When KNaPH in #156 is calculated with DFT (r2SCAN), the calculated smallest direct gap is 1.877 eV.